Calculated properties

(100)-oriented MgZnHgTe3 surface (#44), 4.5 Å film by DFT-PBEsol → mean nearest-neighbor separation 2.655 Å, slab thickness between the outermost nuclei 3.055 Å, closest atom–atom distance 2.563 Å
(100)-oriented BaRh2AsP surface (#107), 5.9 Å film by DFT-PBEsol → mean nearest-neighbor separation 2.511 Å, slab thickness between the outermost nuclei 4.441 Å, closest atom–atom distance 2.229 Å
(110)-oriented GeSiO4 surface (#109), 6.5 Å film by DFT-PBEsol → mean nearest-neighbor separation 1.764 Å, slab thickness between the outermost nuclei 6.189 Å, closest atom–atom distance 1.704 Å
Pt3Au (C2/c), (001) surface, 6.9 Å film by DFT-PBEsol → mean nearest-neighbor separation 2.744 Å, slab thickness between the outermost nuclei 4.923 Å, closest atom–atom distance 2.710 Å
(11-20)-oriented In2AlSb2As surface (#156), 6.6 Å film by DFT-PBEsol → mean nearest-neighbor separation 2.634 Å, slab thickness between the outermost nuclei 5.229 Å, closest atom–atom distance 2.425 Å
(0001)-oriented alpha-quartz BeF2 surface (#152), 7.0 Å film by DFT-r2SCAN → mean nearest-neighbor separation 1.488 Å, slab thickness between the outermost nuclei 6.111 Å, closest atom–atom distance 1.401 Å
ferroelectric LiNbO3 (R3c), (11-20) surface, 7.7 Å film by DFT-PBEsol → mean nearest-neighbor separation 1.884 Å, slab thickness between the outermost nuclei 7.952 Å, closest atom–atom distance 1.759 Å
(010)-oriented Ag3SnP7 surface (#11), 16.5 Å film by DFT-PBEsol → mean nearest-neighbor separation 2.281 Å, slab thickness between the outermost nuclei 15.23 Å, closest atom–atom distance 2.043 Å